Simulation summary

compound & space group & method & result \\
\hline
triclinic TlPuGeO5 & P-1 & r²SCAN shifted to the HSE06 gap & n(589 nm) at 5° from the a axis 2.45; refractive index n at 17° from [010] (λ = 589 nm) 2.56; refractive index at 589 nm for light polarized nearly perpendicular to the ab plane 2.76 \\
tetragonal BaAu4Bi4 intermetallic & P42/nmc & r²SCAN+rVV10 & unscreened Drude ħω_p 3.34 eV; minimum Drude plasma frequency over polarization directions 2.77 eV; lowest plasmon energy 10.30 eV; plasmonic figure of merit −ε′/ε″ at 633 nm 0.08; solar-weighted absorptance of an optically thick sample 39 %; luminous transmittance T_lum for a 10 nm thin film 16 % \\
monoclinic CaYAgSe3 (calcium yttrium silver selenide) & C2/m & r2SCAN meta-GGA & silver 4d occupation number per atom 9.8; mean energy of the filled silver 4d states measured from the valence band edge -3.90 eV; yttrium 4d occupation number per atom 1.8; selenium 4p occupation number per atom 5.0; mean energy of the filled selenium 4p states measured from the valence band edge -2.71 eV \\
tetragonal Y2CoRhB2N2 & P-4m2 & r2SCAN meta-GGA & Co magnetic moment 0.20 μB \\
tetragonal YTa2Ru2 intermetallic & I4/mmm & r2SCAN meta-GGA & bulk modulus K 166 GPa \\
SrPd3Ga2 & P6/mmm & r2SCAN meta-GGA & formation energy from the elements -0.81 eV/atom \\
orthorhombic BaPbGa4O8 (barium lead gallium oxide) & Imm2 & r2SCAN meta-GGA & closest Ga–O contact distance 1.84 angstrom; closest Pb–O contact distance 2.47 angstrom; closest Ba–O contact distance 2.78 angstrom \\
orthorhombic Ba2In5As5 (barium indium arsenide) & Pnma & r²SCAN+rVV10 & elastic constant C44 31.2 GPa; elastic constant C55 21.6 GPa; elastic constant C66 29.9 GPa \\